## orthorhombic HgMg3SSe3 (space group Amm2, No. 38)
r2SCAN results
ΔH_f: -1.2 eV per atom

## orthorhombic MoVN2 (space group Amm2, No. 38)
LDA results
remark: doubtful: it includes the strain energy of another functional's geometry
ΔH_f: -1.4 eV per atom

## Mo2RuNi (space group Pmmm)
BLYP results
ΔH_f: 0.0 eV per atom

## trigonal ordered Ti0.75Hf0.25Al2 (space group P3m1, No. 156)
r2SCAN+SOC results
ΔH_f: -0.4 eV per atom

## monoclinic ordered Mg0.75Zn0.25O (space group C2/m, No. 12)
PBEsol results
ΔH_f: -2.4 eV per atom

## trigonal ordered Sn0.25Ge1.75Pb (space group P3m1, No. 156)
r2SCAN results
ΔH_f: 0.2 eV per atom

## tetragonal Pd2PtMg (space group P4/mmm, No. 123)
MS1 results
ΔH_f: -0.5 eV per atom

## trigonal Ag2NaCsSe2 (space group P-3m1, No. 164)
WC results
ΔH_f: -0.7 eV per atom

## tetragonal ZnRuNbHf (space group I4/mmm, No. 139)
PET-MAD-S 1.6 (machine-learned potential) results
remark: doubtful: it relaxed to a cell whose proportions differ from the given one's by over 8%
ΔH_f: -0.3 eV per atom

## rhombohedral Al2Ga4BP7 (space group R3m, No. 160)
PBEsol results
ΔH_f: -0.3 eV per atom

## cubic ZrZn6O8 (space group Fm-3m, No. 225)
SevenNet-l3i5 (machine-learned potential) results
ΔH_f: -1.6 eV per atom

## Nb2W2CN3 (space group Pm)
HSE06 results
remark: doubtful: it includes the strain energy of another functional's geometry
ΔH_f: -0.7 eV per atom

## tetragonal Co4Ru2ScZrC2 (space group I4/mmm, No. 139)
HSE06 results
ΔH_f: -0.3 eV per atom

## tetragonal Al5N2As3 (space group I-4m2, No. 119)
PBEsol results
ΔH_f: -0.6 eV per atom

## rhombohedral Nb2LiKO6 (space group R3, No. 146)
r2SCAN results
ΔH_f: -2.7 eV per atom

## HgIn2Se2Te2 (space group C2)
PBEsol results
ΔH_f: -0.3 eV per atom